DFT results

ordered Sn$_{0.125}$Ge$_{0.125}$Si$_{0.75}$ (P$\bar{4}$2m, No. 111) (-2.4% biaxial strain parallel to (001)) was studied in GFN1-xTB (tight binding), where its lowest zone-center optical phonon frequency (negative if imaginary) equals 52.64 cm-1.
Within PET-OMAD-S (machine-learned potential), Ti$_2$TaAl$_3$ (P$\bar{3}$m1, No. 164) is found to have a lowest zone-center optical phonon frequency (negative if imaginary) of 114.2 cm-1.
Within DFT (PBEsol), PbSi$_3$CGe$_3$ (Pmm2, No. 25) is found to have a lowest zone-center optical phonon frequency (negative if imaginary) of 77.34 cm-1.
Within DFT (PBEsol), cubic barium fluoride (Fm$\bar{3}$m, No. 225) (+1.6% biaxial strain parallel to (110)) is found to have a lowest zone-center optical phonon frequency (negative if imaginary) of 165.6 cm-1, a mean κ$_{lat}$ (T = 300 K) of 4.693 W/m-K and a Tr(κ$_L$)/3 at room temperature with zero isotopic mass variance of 4.700 W/m-K. Experimentally, unstrained BaF2 (Fm-3m) has a thermal conductivity of 11.7 W/(m K).
Within DFT (PBEsol), Zr$_2$SiGeO$_8$ (I$\bar{4}$m2, No. 119) (+1% biaxial strain parallel to (110)) is found to have a lowest zone-center optical phonon frequency (negative if imaginary) of 119.1 cm-1, a direction-averaged optical dielectric constant of 4.377 and a mean long-wavelength refractive index of 2.092.
RbKLi2Se2 (P4mm) (+3% biaxial strain in the (110) plane, other dimensions held) was studied in DFT (r2SCAN), where its lowest zone-center optical phonon frequency (negative if imaginary) equals 68.40 cm-1, its direction-averaged optical dielectric constant equals 3.682 and its mean long-wavelength refractive index equals 1.919.
Au$_4$Pd$_3$ (I4/mmm, No. 139) (in the unit cell of Au$_4$Cu$_3$) was studied in DFT (PBEsol), where its lowest zone-center optical phonon frequency (negative if imaginary) equals 73.07 cm-1.
Within CHGNet 0.3.0 (machine-learned potential), CuPtO$_3$ (R$\bar{3}$, No. 148) is found to have a lowest zone-center optical phonon frequency (negative if imaginary) of 73.03 cm-1.
Within PET-OMat-S (machine-learned potential), In$_4$N$_2$PSb (P3m1, No. 156) is found to have a lowest zone-center optical phonon frequency (negative if imaginary) of 25.19 cm-1.
Within HSE06+D3, ordered BCl$_{1.5}$I$_{1.5}$ (Pm, No. 6) (P = 1.5 GPa) is found to have a lowest zone-center optical phonon frequency (negative if imaginary) of 26.49 cm-1.
Ta$_2$NbAsP$_2$ (Amm2, No. 38) (-2% axial strain in the [001] direction) was studied in DFT (PBEsol), where its lowest zone-center optical phonon frequency (negative if imaginary) equals 137.4 cm-1.
Li$_2$LuBiTe$_4$ (P2/m, No. 10) was studied in DFT (PBEsol), where its lowest zone-center optical phonon frequency (negative if imaginary) equals 29.60 cm-1, its direction-averaged optical dielectric constant equals 12.26 and its mean long-wavelength refractive index equals 3.501.
Co$_2$Ni$_3$Ag (P4/mmm, No. 123) (-1.5% biaxial strain parallel to (001)) was studied in DFT (r2SCAN), where its lowest zone-center optical phonon frequency (negative if imaginary) equals 82.30 cm-1.
Within MACE-MPA-0 (machine-learned potential), MgCd$_3$SeTe$_3$ (Pm, No. 6) is found to have a lowest zone-center optical phonon frequency (negative if imaginary) of 26.16 cm-1.
Within DFT (PBEsol), ZnInAsSe (R3m) is found to have a lowest zone-center optical phonon frequency (negative if imaginary) of 44.22 cm-1.
CaSnS$_2$ (P4/mmm, No. 123) was studied in PET-OMAD-S (machine-learned potential), where its lowest zone-center optical phonon frequency (negative if imaginary) equals 51.63 cm-1.